Computed values

Within GGA-PBEsol, Sr2AuSb [P4/mmm] is found to have an elastic constant C13 of 31.58 GPa, an elastic constant C33 of 68.24 GPa, an elastic constant C44 of 22.36 GPa, a Drude plasma energy (mean over directions) of 3.559 eV, a Drude plasma energy (along c) of 5.307 eV and a resistivity times mean free path, ρλ (mean over directions) of 27.31 10⁻¹⁶ Ω m². Within GGA-PBEsol, OsGaTl [I4mm] is found to have an elastic constant C13 of 59.56 GPa, an elastic constant C33 of 139.0 GPa, an elastic constant C44 of 58.14 GPa, a Poisson's ratio (Hill average) of 0.281, a longitudinal speed of sound in a polycrystal of 3.532 km/s and a transverse speed of sound in a polycrystal of 1.950 km/s. Within HSE, IrMn3Hf2 [R-3m, no. 166] (remark: not the ground state) is found to have an elastic constant C13 of 69.66 GPa, an elastic constant C33 of 287.2 GPa, an elastic constant C44 of 92.85 GPa, a largest spin moment on one atom of 3.763 μB, a Poisson's ratio (Hill average) of 0.225 and a longitudinal speed of sound in a polycrystal of 4.650 km/s. Within GGA-PBEsol, IrPt2Sn [P4/mmm] is found to have an elastic constant C13 of 188.7 GPa, an elastic constant C33 of 365.7 GPa, an elastic constant C44 of 112.2 GPa, a Poisson's ratio (Hill average) of 0.322, a longitudinal speed of sound in a polycrystal of 4.565 km/s and a transverse speed of sound in a polycrystal of 2.338 km/s.